Simulation summary

We ran GAM on copper incorporated on the silver sublattice (Cu_Ag) in Y2RuAgC in P4/mmm, No. 123 (1 out of 6) and found that its D(E) averaged from about 0.4 eV below to about 0.4 eV above E_F is 0.511 states/eV per atom.

We ran GGA-PBEsol on the B4P2AsSb (11-20) surface in R3m, No. 160 (slab thickness = 6.7 Å) and found that its γ_surf is 1.47 J/m².

When TaNbWVS8 in Pmm2, No. 25 is calculated with r2SCAN+D3(BJ), the average distance from Nb to its 6 nearest neighbors is 2.457 Å.

We ran r²SCAN on a neutral vacancy on the zirconium sublattice (V_Zr) (site 2 of 4) in Zr4Mo4CN7 in Pm, No. 6 (32-atom cell, chemical potentials of the pure elements) and found that its formation energy is 2.56 eV.

We ran r²SCAN on the Pd2Au2Bi (100) surface in P4/mbm, No. 127 (slab thickness = 3.6 Å) and found that its work function Φ is 4.79 eV.

When VMo2NbS8 in Cm is calculated with PBEsol+DMFT, the largest paramagnetic-state d-shell local moment at long times is 0.328 Bohr magnetons and the highest instantaneous on-site magnetic moment of the d electrons is 1.812 Bohr magnetons.

When the Ru3Ni (11-20) surface in P-6m2, No. 187 (slab thickness = 6.7 Å) is calculated with r²SCAN, the work function Φ is 4.46 eV.

When the Ca2Pd3 (110) surface in Cmce, No. 64 (slab thickness = 9.4 Å) is calculated with GGA-PBEsol, the D(E) averaged from about 0.2 eV below to about 0.2 eV above E_F is 0.471 states/eV per atom.

When the (110) surface of CdHg2Se2Te in Cmc21 (6.6 Å film) is calculated with sX-LDA, the IP is 6.10 eV.

We ran r2SCAN+D3(BJ) on Ca2SF2 in P-3m1, No. 164 and found that its ΔH_f is -3.56 eV atom⁻¹.

We ran GGA-PBEsol on sulfur incorporated on the tellurium sublattice (S_Te) (site 2 of 5) in Hg5ZnSeTe5 in P1, No. 1 (1 out of 15) and found that its calculated HOMO-LUMO gap is 0.000 eV.

When the Mg2Sc2Ir4B (101) surface in I4/mmm, No. 139 (slab thickness = 9.4 Å) is calculated with r²SCAN, the D(E) averaged from about 0.2 eV below to about 0.2 eV above E_F is 0.372 states/eV per atom.

When PrAsTe in Pnma, No. 62 is calculated with HSE, the largest atomic spin magnetic moment is 1.999 Bohr magnetons.

When the Zn2Cr3O8 (100) surface in C2/m, No. 12 (slab thickness = 9.5 Å) is calculated with rMS-RPBEl, the calculated band gap is 0.41 eV.

When La6PSb5 in C2/m is calculated with MACE-MPA-0 (machine-learned potential), the K_0 is 51 GPa.

When Ag11SnP4Se16 in Cm, No. 8 is calculated with HSE, the calculated widest DOS gap near the Fermi level E_F is 0.719 eV and the calculated HOMO-LUMO gap is 0.000 eV.

When PbCdBr2I2 in P-1, No. 2 is calculated with rVV10 (remark: doubtful: it relaxed to a cell whose proportions differ from the given one's by over 8%), the calculated band gap is 2.08 eV.

When the SrCuO2 (100) surface in Cmcm, No. 63 (slab thickness = 3.6 Å) is calculated with r2SCAN+D3(BJ)-ATM, the γ_surf is 0.98 J/m².

When cobalt incorporated on the indium sublattice (Co_In) in InBi (indium monobismuthide) in P4/nmm, No. 129 (1 out of 16) is calculated with HSEsol, the D(E) averaged from about 0.4 eV below to about 0.4 eV above E_F is 0.375 states/eV per atom.

We ran GGA-PBEsol on gallium incorporated on the boron sublattice (Ga_B) in CuBSSe in I212121, No. 24 (1 out of 10) and found that its ΔE_sub is -0.60 eV.

We ran r²SCAN on ordered Ba0.75Sr0.25Si2 in P-3m1, No. 164 and found that its Θ_D (elastic) is 362.6 K.

We ran EV93 on PrRu2Ge2 in I4/mmm and found that its D(E) averaged from about 0.4 eV below to about 0.4 eV above E_F is 1.123 states/eV per atom, its spin polarisation of the electronic states near the Fermi level is 54.32 % and its largest atomic spin magnetic moment is 2.006 Bohr magnetons.

We ran GGA-PBEsol on carbon incorporated on the nitrogen sublattice (C_N) (next to 4 In) in In2AlNP2 in P1, No. 1 (1 out of 4) and found that its ΔE_sub is 2.10 eV.

When silver incorporated on the magnesium sublattice (Ag_Mg) in CaMgGa2 in P4/mmm, No. 123 (1 out of 8) is calculated with optPBE-vdW, the D(E) averaged from about 0.4 eV below to about 0.4 eV above E_F is 0.345 states/eV per atom.